## C5H11Cl2O3V in P-1
r²SCAN+rVV10 results
NN H–C separation: 1.09 angstrom
NN C–O separation: 1.43 angstrom
NN V–O separation: 1.57 angstrom
NN V–Cl separation: 2.25 angstrom

## LiGaAs2O7 in C2
r²SCAN results
energy separation between the two highest valence bands: 0.17 eV

## C14H18MgO in C2/c
r²SCAN + SOC results
spin-splitting energy ΔE (VB): 0.00 meV
valence-band spin-splitting coefficient α: 0.00 eV Å
spin splitting ΔCB: 0.00 meV
CB spin-splitting coefficient α: 0.00 eV Å

## SrCd3Cl8 in R-3m
r²SCAN+rVV10 results
electron effective mass for density of states calculations: 0.41 m_e
300 K effective density of conduction-band states NC: 6.5e+18 cm⁻³
energy of the next conduction band above the lowest one: 0.90 eV
hole effective mass: 2.6 m_e
effective hole mass for density of states calculations: 8.9 m_e
effective density of states in the valence band at 300 K: 6.7e+20 cm⁻³